crystal & symmetry & case & functional & result \\
\hline
Ag₁₂Zn₃Ga & P4/mmm, No. 123 & neutral Zn antisite on the Ag site (site 3 of 5), 32-atom supercell & r²SCAN & DOS within ~0.4 eV of E_F 0.286 states/eV per atom \\
CuIrS₂(100) surface & P2/m, No. 10 & 5.9 Å thin film & PBEsol & CBM depth below vacuum 3.99 eV \\
cubic pyrochlore Pb₂Ta₂O₇ & - & - & r²SCAN & E_f -2.49 eV atom⁻¹ \\
Ga₃S₄ & I4₁/amd, No. 141 & neutral Ga vacancy (4-fold site), 28-atom cell, S-rich growth conditions & SevenNet-0 (machine-learned potential) & ΔE_f -1.97 eV \\